Simulation summary

PBEsol gives tetragonal calcium iron nickel phosphide (Ca2FeNi3P4) in P-4m2 (remark: not the ground state) a total magnetic moment per atom of 0.15 Bohr magnetons per atom.
HSE06 predicts that trigonal cesium lithium cobalt fluoride (Cs2LiCoF6) in P-3m1 (remark: doubtful: the run may have ended in a false, metastable or unconverged electronic or spin state) has a total magnetic moment per atom of 0.00 Bohr magnetons per atom.